Calculations on the reaction Ir(C2H4)2(acac)* → Ir(C2H4)(acac)* + C2H4* on Ir(111) precovered with 7.4 O per nm² (1.61 nm² cell, acac: acetylacetonate) with harmonic transition-state theory on r2SCAN+rVV10//rev-vdW-DF2 (remark: the same calculation in rev-vdW-DF2 missed its lab check on clean surfaces' barriers; may be too fast, as any rise to the separated fragments isn't counted) yield a log10(k_f/s⁻¹) at 200 °C of 3.1, a log10(k_f/s⁻¹) at 300 °C of 5.3 and a log10(k_f/s⁻¹) at 400 °C of 6.8. With harmonic transition-state theory on optB88-vdW//rev-vdW-DF2, we obtain for the reaction AlH3(N(CH3)3)* → AlH3* + N(CH3)3* on Mo(110) precovered with 2.3 acac per nm² (1.75 nm² cell, acac: acetylacetonate) (remark: the same calculation in rev-vdW-DF2 missed its lab check on clean surfaces' barriers; it may split as it lands; the layer has a lower arrangement that the search missed; only an estimate, as no saddle converged; may be too fast, as any rise to the separated fragments isn't counted) a log10(k_f/s⁻¹) at 200 °C of 0.3, a log10(k_f/s⁻¹) at 300 °C of 2.8 and a log10(k_f/s⁻¹) at 400 °C of 4.6. Calculations on AlH3Br(ads) → AlH2Br(ads) + H(ads) on Al-terminated D023-ZrAl3(110) with harmonic transition-state theory on r2SCAN+rVV10//rev-vdW-DF2 (remark: the same calculation in rev-vdW-DF2 missed its lab check on barriers) yield a log10(k_f/s⁻¹) at 200 °C of 12.3, a log10(k_f/s⁻¹) at 300 °C of 12.4, a log10(k_f/s⁻¹) at 400 °C of 12.6 and a log10 k_b (s⁻¹ per site, unit coverages) at 300 °C of 9.7. With harmonic transition-state theory on rev-vdW-DF2, we obtain for the AlH(CH3)2* → AlH(CH3)* + CH3* step on Al-terminated Al3Ta(110) already holding 3.6 N(CH3)2* per nm² (1.4 nm² cell) (remark: this method missed its lab check on clean surfaces' barriers; the layer rearranges into a higher form than its reference, and a lower one may exist; only an estimate, as no saddle converged) a log10(k_f/s⁻¹) at 200 °C of 11.0, a log10(k_f/s⁻¹) at 300 °C of 11.4 and a log10(k_f/s⁻¹) at 400 °C of 11.6. Calculations on the reaction Al(CH3)2Cl* → Al(CH3)2* + Cl* on Al/Ni-terminated NiAl(110) precovered with 1.2 iPr-dad per nm² (1.64 nm² cell, iPr-dad: 1,4-diisopropyl-1,4-diazabutadiene) with harmonic transition-state theory on r2SCAN+rVV10//rev-vdW-DF2 (remark: the same calculation in rev-vdW-DF2 missed its lab check on clean surfaces' barriers; the saddle has no imaginary mode on a rigid slab; may be too fast, as any rise to the separated fragments isn't counted) yield a log10(k_f/s⁻¹) at 200 °C of 11.6, a log10(k_f/s⁻¹) at 300 °C of 11.8, a log10(k_f/s⁻¹) at 400 °C of 12.0 and a log10 of the reactive sticking coefficient at 300 °C, neglecting site blocking by the layer of 0.0. With harmonic transition-state theory on r2SCAN+rVV10//rev-vdW-DF2, we obtain for the reaction Ru(tmm)(CO)3* → Ru(CO)3* + tmm* on Al-terminated RuAl(100) precovered with 14.9 Al per nm² (1.61 nm² cell, tmm: trimethylenemethane) (remark: the same calculation in rev-vdW-DF2 missed its lab check on clean surfaces' barriers; the surface itself rearranges; an adsorbed state may be short-lived; the barrier may be far too high, as the path may not begin at the reactant's lowest pose; the layer is metastable; the path may rise further; only an estimate, as no saddle converged; may be too fast, as any rise to the separated fragments isn't counted) a log10(k_f/s⁻¹) at 200 °C of 1.0, a log10(k_f/s⁻¹) at 300 °C of 3.2 and a log10(k_f/s⁻¹) at 400 °C of 4.7. Calculations on the reaction Cu(C2H5)* → Cu* + C2H5* on Al/Cu-terminated θ-CuAl2(101) with harmonic transition-state theory on RPBE//rev-vdW-DF2 yield a log10(k_f/s⁻¹) at 200 °C of 12.8, a log10(k_f/s⁻¹) at 300 °C of 12.8, a log10(k_f/s⁻¹) at 400 °C of 12.7 and a log10 k_b (s⁻¹ per site, unit coverages) at 300 °C of 9.5. Calculations on the reaction Ru(C2H5)Cp(CO)2* → Ru(cyclo[CCHCHCHCH])(C2H5)(CO)2* + H* on Ru(0001) precovered with 7.5 NH per nm² (1.59 nm² cell) with harmonic transition-state theory on RPBE//rev-vdW-DF2 (remark: the layer has a lower arrangement that the search missed; may be too fast, as any rise to the separated fragments isn't counted; the reactant is unbound in this method, so this means little) yield a log10(k_f/s⁻¹) at 200 °C of 3.5, a log10(k_f/s⁻¹) at 300 °C of 5.0 and a log10(k_f/s⁻¹) at 400 °C of 6.1. With harmonic transition-state theory on optB88-vdW//rev-vdW-DF2, we obtain for the reaction Hf(NH2)F* → Hf(HF)(NH)* on Hf/N-terminated HfN(100) (remark: the same calculation in rev-vdW-DF2 missed its lab check on barriers; the path's real top is probably higher; probably too high; only an estimate, as no saddle converged; a reactant or product has no intact minimum) a log10(k_f/s⁻¹) at 200 °C of -15.4, a log10(k_f/s⁻¹) at 300 °C of -10.1 and a log10(k_f/s⁻¹) at 400 °C of -6.3. With harmonic transition-state theory on optB88-vdW//rev-vdW-DF2, we obtain for the reaction Rh(CH2CHCH2)(CO)2* → Rh(CH2CCH2)(CO)2* + H* on Si-terminated MnP-type RhSi(011) (axes b < a < c) precovered with 7.6 I per nm² (1.58 nm² cell) (remark: the same calculation in rev-vdW-DF2 missed its lab check on clean surfaces' barriers; an adsorbed state may be short-lived; may be too fast, as any rise to the separated fragments isn't counted) a log10(k_f/s⁻¹) at 200 °C of -17.9, a log10(k_f/s⁻¹) at 300 °C of -12.5 and a log10(k_f/s⁻¹) at 400 °C of -8.7. With harmonic transition-state theory on r2SCAN+rVV10//rev-vdW-DF2, we obtain for the elementary step Si2Cl6* → SiCl2SiCl3* + Cl* on tetragonal MoSi2(112) (Si termination) with (CH3)3CN pre-adsorbed at 2.4 per nm² (1.65 nm² cell) (remark: the same calculation in rev-vdW-DF2 missed its lab check on clean surfaces' barriers; the barrier may be too low, as DFT didn't follow the whole path; may be too fast, as any rise to the separated fragments isn't counted) a log10(k_f/s⁻¹) at 200 °C of 4.3, a log10(k_f/s⁻¹) at 300 °C of 5.8, a log10(k_f/s⁻¹) at 400 °C of 6.9 and a log10 of the reactive sticking coefficient at 300 °C, neglecting site blocking by the layer of -6.9. Calculations on H elimination from adsorbed CH2OH to adsorbed HCHO on Si-terminated ZrSi2(021) (lattice axes c < a < b) with harmonic transition-state theory on optB88-vdW//rev-vdW-DF2 (remark: the same calculation in rev-vdW-DF2 missed its lab check on barriers) yield a log10(k_f/s⁻¹) at 200 °C of 6.7, a log10(k_f/s⁻¹) at 300 °C of 7.8, a log10(k_f/s⁻¹) at 400 °C of 8.6 and a log10 k_b (s⁻¹ per site, unit coverages) at 300 °C of 2.8. Calculations on the reaction Rh(CH2CHCH2)(CO)2* + H* → Rh(CO)2* + CH3CHCH2* on Rh(211) precovered with 11.2 H per nm² (1.07 nm² cell) with harmonic transition-state theory on RPBE//rev-vdW-DF2 (remark: the layer rearranges into a higher form than its reference, and a lower one may exist; the barrier may be too low, as DFT didn't follow the whole path; DFT didn't follow the whole path; may be too fast, as any rise to the separated fragments isn't counted) yield a log10 of the forward rate coefficient in s⁻¹ per surface site at 200 °C, for unit coverages of the reactants of 5.1, a log10 of the forward rate coefficient in s⁻¹ per surface site at 300 °C, for unit coverages of the reactants of 6.6 and a log10 of the forward rate coefficient in s⁻¹ per surface site at 400 °C, for unit coverages of the reactants of 7.7. Calculations on the reaction cyclo[CCHCHCHCH]* → cyclo[CCCHCHCH]* + H* on Si/Ti-terminated C54-TiSi2(131) (axes a < b < c) with harmonic transition-state theory on rev-vdW-DF2 (remark: this method missed its lab check on barriers) yield a log10(k_f/s⁻¹) at 200 °C of 4.8, a log10(k_f/s⁻¹) at 300 °C of 6.3, a log10(k_f/s⁻¹) at 400 °C of 7.3 and a log10 k_b (s⁻¹ per site, unit coverages) at 300 °C of 5.7. With harmonic transition-state theory on RPBE//rev-vdW-DF2, we obtain for the TaF* → Ta* + F* elementary step on the (10-12) facet of TaSi2 (Si termination, 2.6 SiCl/nm² precoverage) (1.53 nm² cell) a log10(k_f/s⁻¹) at 200 °C of -5.7, a log10(k_f/s⁻¹) at 300 °C of -2.6, a log10(k_f/s⁻¹) at 400 °C of -0.4 and a log10 k_b (s⁻¹ per site, unit coverages) at 300 °C of 10.2. With harmonic transition-state theory on r2SCAN+rVV10//rev-vdW-DF2, we obtain for H loss from cyclo[C(CH3)(NCH3)N(CH3)SiH]* to the surface, giving cyclo[C(CH3)(NCH3)N(CH3)Si]* + H*, on Co(0001) (remark: the same calculation in rev-vdW-DF2 missed its lab check on barriers; no saddle was found on the path) a log10(k_f/s⁻¹) at 200 °C of 13.0, a log10(k_f/s⁻¹) at 300 °C of 13.1, a log10(k_f/s⁻¹) at 400 °C of 13.1 and a log10 k_b (s⁻¹ per site, unit coverages) at 300 °C of 10.3.